First-principles data

| Formula | Symmetry | System | Method | Remark | Result | measured |
|---|---|---|---|---|---|---|
| SbVC2 | - | sheet, in-plane strain: +2.4%, biaxial | PBEsol | - | energy difference ΔE with respect to the unstrained lattice 17.79 meV/atom; average in-plane stress σ2D (+ tensile, − compressive) 5.111 N/m | - |
| Zn2SSe | P3m1 | -3.6% biaxial strain in the (0001) plane, other dimensions held | Stillinger-Weber (force field) | - | energy difference ΔE with respect to the unstrained lattice 39.10 meV/atom; average in-plane normal stress (+ tensile, − compressive) -9.817 GPa | - |
| WMo3S8 | Imm2 | +1% biaxial strain in the (010) plane | GFN1-xTB (tight binding) | doubtful: it relaxed to a cell whose proportions differ from the given one's by over 8% | hole effective mass (harmonic mean over directions) 0.900 m_0; energy difference ΔE with respect to the unstrained lattice 2.160 meV/atom; average in-plane normal stress (+ tensile, − compressive) 1.940 GPa | - |
| aluminum antimonide (AlSb) | - | - | PBEsol | - | theoretical band gap 1.13 eV | band gap = 1.6 eV (300 K) |
| LaCaNaCl6 | P312 | - | PBE | - | average volume per atom 29.5 Å3/atom | - |
| PtZrSi | Pnma | - | PBEsol | - | Voigt–Reuss–Hill shear modulus 111.1 GPa; E_Hill 281.2 GPa | - |
| Hf2BiLiO6 | I-42m | under an applied pressure of 4 GPa | PBEsol | - | length of lattice vector a 5.544 Å; lattice parameter c 8.128 Å; volumetric mass density 8.891 g/cc; nearest-neighbor distance averaged over all atoms 2.122 Å; distance from bismuth to the closest atom in its first coordination shell 2.388 Å; first-shell Bi bond distance (max.) 2.388 Å | - |
| cubic silicon nitride | - | +1.5% biaxial (001) strain at constant perpendicular cell length | r2SCAN+D3(BJ) | - | energy difference ΔE with respect to the unstrained lattice 8.436 meV/atom; average in-plane normal stress (+ tensile, − compressive) 10.87 GPa | - |
| tetragonal silicon disulfide | - | - | PET-MAD-S 1.6 (machine-learned potential) | doubtful: it includes the strain energy of another functional's geometry | energy relative to the Ibam phase 14.34 meV/atom | - |
| ordered Mg0.5Zn0.5S | P4/mmm | at the lattice parameters of MgZnSe2 | PBE | - | nearest-neighbor distance averaged over all atoms 2.721 Å; average distance from the S site to its 6 nearest neighbors 2.722 Å | - |
| Sn3S5Se | P3m1 | +1.5% biaxial strain in the (0001) plane | PBEsol+D3(BJ) | - | theoretical direct band gap 1.032 eV | - |
| gallium-I | - | +1.2% biaxial strain parallel to (100) | PBEsol | - | average DOS within approximately ±0.2 eV of the Fermi level 0.205 states/eV per atom; energy difference ΔE with respect to the unstrained lattice 1.846 meV/atom; average in-plane normal stress (+ tensile, − compressive) 1.129 GPa | - |